Calculated properties

Within DFT-HSE06, ordered Mg$_{0.25}$Hg$_{0.75}$Te (I$\bar{4}$2m) is found to have a calculated energy band gap of 0.80 eV. Zn$_{2}$SnGeAs$_{4}$ (I$\bar{4}$) was studied in DFT-HSE06, where its calculated energy band gap equals 0.88 eV.